Formula	Symmetry	Theory	Result
orthorhombic Cu3VTe2Se2	Cmm2	r2SCAN+rVV10	bulk modulus B0 40 GPa
hexagonal Hf5Al3	P6_3/mcm	DFT-r2SCAN	E_f -0.34 eV per atom
monoclinic Au2AsP2	C2/m	DFT-r2SCAN	bulk modulus B0 89 GPa
orthorhombic YMgCo2Ni2	Imm2	DFT-PBEsol	total magnetic moment per atom 0.42 μB/atom